DFT results

Within r2SCAN on HSE06 geometries, the F-La pair (FO–LaAl) in alpha-alumina (charge 0, spin 1/2, about C1 symmetry, nucleus: Al with 5 O at 1.78 to 2.07 Å, 2.79 Å from the atom with the most spin) (remark: this charge is never the stable one) is found to have a net spin within the atom's Voronoi cell of 0.044 electrons.
Within HSE, the Zr-Cu pair (Zr$_{Hf}$–Cu$_{i}$) in monoclinic hafnium oxide (P2$_{1}$/c, monoclinic) (charge +2, spin 1/2, about C1 symmetry, nucleus: Cu with 4 O at 1.90 to 1.91 Å and 2 Hf at 2.55 Å, part of the defect and with the most spin) is found to have a net spin within the atom's Voronoi cell of 0.638 electrons, a local p-channel spin population (PAW-sphere projection) of -0.006 electrons and a d-projected spin magnetization within the atom's PAW sphere of 0.660 electrons.
Within DD-PBE0 on HSE06 geometries, Ga on Si's site next to interstitial H in 4H-SiC (P63mc) (4H polytype, charge -1, spin 1/2, on the quasi-cubic site of Si, about Cs symmetry, nucleus: Si with 4 C at 1.89 to 1.91 Å and 1 H at 2.00 Å, 2.0 Å from the atom with the most spin) (remark: this charge is never the stable one) is found to have a net spin within the atom's Voronoi cell of 0.016 electrons.
Within PBEsol on HSE06 geometries, a pair made of substitutional Au and a vanadium interstitial defect in diamond cubic silicon (Fd$\bar{3}$m, cubic) (charge 0, spin 1, about C3v symmetry, nucleus: Si with 3 Si at 2.32 to 2.33 Å and 1 Au at 2.34 Å, 4.92 Å from the atom with the most spin) is found to have a net spin within the atom's Voronoi cell of -0.045 electrons.